With PW91, we obtain for Bi₂FeAlO₆ (No. 146) (+3% uniaxial strain along [0001], other dimensions held) (remark: doubtful) an orientationally averaged effective hole mass (harmonic average) of 4.969 m_0.
Calculations on CrB₂C₂ (No. 58) with GGA-PBE yield a formation energy of 0.0 eV atom⁻¹.
Calculations on BeY₂P₂S (No. 187) with SevenNet-0 (machine-learned potential) yield a formation energy of -1.1 eV atom⁻¹.
Calculations on GaIn2AlO6 (R3) with LDA yield an orientationally averaged effective hole mass (harmonic average) of 1.911 m_0.